cadmium tin oxide CdSn7O8 (Pmm2, orthorhombic), free-standing 2D crystal, 2L
functional: HSE06
remark: doubtful
electron affinity (EA): 4.27 eV

GaTaO4 (Pnc2), (110) surface, 8.5 Å film
functional: LDA
electron affinity (EA): 5.29 eV